DFT results

LaNi₂Al₅ intermetallic [Immm], (010) slab, 14.0 Å film by HSE06 -> calculated band gap E_g 0.00 eV
SrAgVTe3 [P21/m], (100) surface, 7.6 Å film by HISS -> calculated band gap E_g 1.20 eV
Sc2ZnAl2 [P4/mbm] by r2SCAN -> calculated band gap E_g 0.00 eV
zirconium tungsten silicide ZrWSi, (001)-oriented slab, about 8 Å thick (on the ordered crystal's own axes) by HSE06 -> calculated band gap E_g 0.00 eV
Co₄ZnGa₃ intermetallic [R3̄m], (112̄0) slab, 10.0 Å film by HISS -> calculated band gap E_g 0.00 eV
Sc₃Pt₂Ag₃ intermetallic [P6̄2m] by HSEsol -> calculated band gap E_g 0.00 eV
Sc₂RhGa₃ intermetallic [P6₃/mmc], (101̄0) slab, 9.1 Å film by HSE06 -> calculated band gap E_g 0.00 eV
MgNiSi [P4/nmm], (100) surface, 5.8 Å film by WC -> calculated band gap E_g 0.00 eV